r2SCAN on r2SCAN+rVV10 geometries gives a surface Mo atom (bonded to 10 Mo, and to Cl of the adsorbate; level with the adsorbate-free surface's top heavy atom; one of 3 alike) beside reacted SiH3Cl (split into SiH2 (on Mo), H (on Mo) and Cl (on Mo)) on clean (110) surface of molybdenum (surface coverage 0.89 nm⁻²) (remark: other products may be lower) a Bader charge of Mo (ground state) of 0.10 e and a Bader charge of Mo (with the core hole, counting its charge) of -0.32 e.